Simulation summary

According to phonons at Γ and the response to a field (r2SCAN), Cu2Ga2SeS3 [C2, no. 5] has a static dielectric constant ε_s (AMSET input) of 10.2 and a polar phonon effective energy ħω_eff of 38 meV.

According to phonons at Γ and the response to a field (r2SCAN+rVV10), zinc telluride (temperature: 900, bands: hse06, carriers: electrons, doping: 19) has a static dielectric constant ε_s (AMSET input) of 10.3 and a polar phonon effective energy ħω_eff of 26 meV.

According to phonons at Γ and the response to a field (r2SCAN), Mg2GaPN4 [Pmn21, no. 31] has a static dielectric constant ε_s (AMSET input) of 8.7 and a polar phonon effective energy ħω_eff of 91 meV.

At the phonons at Γ and the response to a field (r2SCAN+rVV10) level, SrCuScTe3 [Cmcm, no. 63] shows a static dielectric constant ε_s (AMSET input) of 20.0 and a polar phonon effective energy ħω_eff of 22 meV.

According to phonons at Γ and the response to a field (r2SCAN), Mg2PbGeP4 [I-4, no. 82] has a static dielectric constant ε_s (AMSET input) of 12.7 and a polar phonon effective energy ħω_eff of 35 meV.

At the phonons at Γ and the response to a field (r2SCAN) level, SrP2 [P21/c, no. 14] shows a static dielectric constant ε_s (AMSET input) of 15.3 and a polar phonon effective energy ħω_eff of 22 meV.

According to phonons at Γ and the response to a field (r2SCAN+rVV10), chalcopyrite copper gallium telluride has a static dielectric constant ε_s (AMSET input) of 13.3 and a polar phonon effective energy ħω_eff of 25 meV.

According to phonons at Γ and the response to a field (r2SCAN+U), Ca2W3O8 [Cm] has a static dielectric constant ε_s (AMSET input) of 13.2 and a polar phonon effective energy ħω_eff of 65 meV.

According to phonons at Γ and the response to a field (r2SCAN), CaSn2O3 [Pnma] has a static dielectric constant ε_s (AMSET input) of 15.3 and a polar phonon effective energy ħω_eff of 53 meV.

At the phonons at Γ and the response to a field (r2SCAN) level, ZnGeAsP [I212121] shows a static dielectric constant ε_s (AMSET input) of 13.4 and a polar phonon effective energy ħω_eff of 38 meV.

At the phonons at Γ and the response to a field (r2SCAN+rVV10) level, Cs2CdSnTe4 [I-42m, no. 121] shows a static dielectric constant ε_s (AMSET input) of 8.9 and a polar phonon effective energy ħω_eff of 15 meV.

According to phonons at Γ and the response to a field (r2SCAN), KAlSb4 [Pnma, no. 62] has a static dielectric constant ε_s (AMSET input) of 12.8 and a polar phonon effective energy ħω_eff of 15 meV.